{"compound": "Cd₃BeTe₄", "space_group": "P4̄3m, No. 215", "system": "(110) facet", "method": "r2SCAN+rVV10", "surface energy [J/m²]": 0.4}
{"compound": "RbMgSbO₄·6H₂O", "space_group": "Pmn2₁, No. 31", "method": "r2SCAN+rVV10", "density [g/cm³]": 2.65, "energy above competing phases [meV/atom]": 51, "cohesive energy [eV/atom]": 3.83}
{"compound": "Y₂BiO₂", "space_group": "I4/mmm, No. 139", "method": "GGA-PBEsol", "magnetic moment [μB per atom]": 0.0}
{"compound": "ErZnAsO", "space_group": "P4/nmm, No. 129", "method": "r2SCAN+rVV10", "remark": "4f moments left out", "magnetic moment [μB per atom]": 0.0}
{"compound": "MnIn2F6", "space_group": "Imma", "method": "r2SCAN+U", "largest atomic moment [μB]": 4.22, "magnetisation [T]": 0.00, "lead of parallel spins over the best other order [meV per magnetic atom]": -7}
{"compound": "FePd₄", "space_group": "I4/m, No. 87", "system": "(231) facet", "method": "r²SCAN", "work function [eV]": 4.7}
{"compound": "CaGa₂Te₄", "space_group": "I422, No. 97", "method": "r²SCAN", "shear modulus [GPa]": 15, "Young's modulus [GPa]": 37}
{"compound": "double perovskite Ba₂YReO₆", "system": "(110) facet", "method": "r²SCAN", "surface energy [J/m²]": 1.3}
{"compound": "samarium aluminate", "space_group": "Pnma, No. 62", "method": "PBE0", "formation energy [eV per atom]": -3.5, "observed": "formation enthalpy = -1790 kJ/mol (perovskite, 298 K)"}
{"compound": "Cs₂SnSe₃", "space_group": "C2/m, No. 12", "method": "strained cells' levels (r2SCAN, without spin-orbit coupling)", "electrons' deformation potential [eV]": 0.7}
{"compound": "Zr₃S₄", "space_group": "Cmmm, No. 65", "system": "(201) facet", "method": "r²SCAN", "surface energy [J/m²]": 0.6}
{"compound": "Cr4GeSe8", "space_group": "F-43m", "method": "r²SCAN", "bulk modulus [GPa]": 54}
{"compound": "Hf₆N₅", "space_group": "C2/m, No. 12", "method": "GGA-PBEsol", "volume [Å³ per atom]": 12}
{"compound": "CaCu5-type YCu₅", "system": "(303̄1) facet", "method": "r²SCAN", "work function [eV]": 3.9}
{"compound": "Th₃In₂C", "space_group": "Cmmm, No. 65", "system": "(041) facet", "method": "r²SCAN", "surface energy [J/m²]": 1.0}
{"compound": "Ti₁₁O₁₈", "space_group": "P1, No. 1", "method": "r²SCAN", "formation energy [eV per atom]": -3.2}
{"compound": "Cr₅(PO₄)₄", "space_group": "P1̄, No. 2", "method": "Boltzmann equation in r2SCAN+U", "remark": "without scattering by spins", "ratio of the lattice thermal conductivity in r2SCAN+U at 300 K in the best direction to that in the worst": 1.4, "lattice thermal conductivity in r2SCAN+U at 300 K in the worst direction [W/(m K)]": 2.94, "mean lattice thermal conductivity at 300 K by the Boltzmann equation in r2SCAN+U [W/(m K)]": 3.60}
{"compound": "InAlO₂", "space_group": "Pna2₁, No. 33", "system": "temperature: 300", "method": "Boltzmann equation in r2SCAN+rVV10", "mean width of the phonons, as a share of their frequency, at 300 K by the Boltzmann equation in r2SCAN [%]": 11.35}
{"compound": "V2WMo", "space_group": "F-43m", "method": "r2SCAN, intrinsic part, bands filled at 300 K", "spin Hall conductivity in r2SCAN with the spin along its own flow [ħ/e S/cm]": 0, "spin Hall conductivity in r2SCAN [ħ/e S/cm]": -380}
{"compound": "Y₅Si₃", "space_group": "P6₃/mcm, No. 193", "method": "r²SCAN", "phonon-limited resistivity at 300 K along the best direction in r2SCAN, with any correction for spin-orbit coupling [μΩ cm]": 131.64}
{"compound": "RuAl₃", "space_group": "P4₂/mnm, No. 136", "method": "HSE", "lattice thermal conductivity in its best direction at 300 K by the Boltzmann equation in HSE06 [W/(m K)]": 9.65}
{"compound": "K3SbSe4", "space_group": "R3c", "method": "r2SCAN+rVV10", "lattice thermal conductivity in its best direction at 300 K by the Boltzmann equation in r2SCAN [W/(m K)]": 0.35}
{"compound": "ZnGeAsP", "space_group": "Cc, No. 9", "system": "bands: hse06, direction: fastest, kelvin: 300, field: 100, length: 50", "method": "ensemble Monte Carlo (on r2SCAN's valleys corrected by HSE06)", "maximum drift velocity of electrons [10⁷ cm/s]": 0.884, "field at which electrons reach 90% of their maximum velocity [kV/cm]": 12, "fall of the electrons' velocity between the field of its maximum and twice that field [%]": 7, "drift velocity of electrons at 100 kV/cm [10⁷ cm/s]": 0.71, "mean energy of electrons at 100 kV/cm [eV]": 0.224, "mean velocity of electrons over their first 50 nm at 100 kV/cm [10⁷ cm/s]": 1.00}
{"compound": "Sc2MgO", "space_group": "R-3m", "method": "r²SCAN", "resistivity at 300 K of a square wire 8 nm wide in r2SCAN, with any correction for spin-orbit coupling [μΩ cm]": 66.3, "Drude lifetime of the electrons at 300 K in r2SCAN, with any correction for spin-orbit coupling [fs]": 10.3, "phonon-limited resistivity at 77 K by Ziman's formula in r2SCAN, with any correction for spin-orbit coupling [μΩ cm]": 4.56, "plasma energy in r2SCAN, with any correction for spin-orbit coupling [eV]": 3.09, "rise of the phonon-limited resistivity with temperature at 300 K in r2SCAN, with any correction for spin-orbit coupling [% per K]": 0.406, "ratio of the highest to the lowest resistivity by direction": 1.29}
{"compound": "tetrataenite (FeNi)", "method": "r2SCAN, Reuss's bound at 300 K", "Reuss bulk modulus at 300 K by r2SCAN [GPa]": 183.4}
{"compound": "Pd5B", "space_group": "C2/m", "system": "(110) surface", "method": "r²SCAN", "work function [eV]": 4.6}
{"compound": "Nb₂VB₆", "space_group": "P6/mmm, No. 191", "system": "(112̄6) facet", "method": "r²SCAN", "surface energy [J/m²]": 2.2}
{"compound": "WSi", "space_group": "P2₁3, No. 198", "system": "spin-orbit: if heavy", "method": "the Boltzmann equation for a metal (on r2SCAN's electron-phonon coupling, with PBEsol's spin-orbit correction)", "phonon-limited resistivity at 300 K [μΩ cm]": 88.29, "phonon-limited resistivity at 300 K along the best direction in r2SCAN, with any correction for spin-orbit coupling [μΩ cm]": 88.29, "ratio of the highest to the lowest resistivity by direction in r2SCAN, with any correction for spin-orbit coupling": 1.00, "mean free path of electrons at 300 K in r2SCAN, with any correction for spin-orbit coupling [nm]": 1.6, "Drude lifetime of the electrons at 300 K in r2SCAN, with any correction for spin-orbit coupling [fs]": 4.0, "resistivity at 300 K of a square wire 8 nm wide in r2SCAN, with any correction for spin-orbit coupling [μΩ cm]": 97.1}
{"compound": "2H-TaS2", "space_group": "P63/mmc", "system": "wavelength: 500, thickness: 10", "method": "r²SCAN", "contrast of the reflectance between polarisations at 500 nm [points]": 6}
{"compound": "Ga₄SnSb₂Te", "space_group": "I4̄, No. 82", "method": "r²SCAN", "magnetic moment [μB per atom]": 0.0}
{"compound": "Nd2Be2SiO7", "space_group": "P-421m", "method": "DD-r2SCANH", "remark": "4f levels left out", "calculated band gap [eV]": 8.1}
{"compound": "Ag2BiCuTe4", "space_group": "I-42m", "method": "r2SCAN+rVV10", "bulk modulus [GPa]": 48}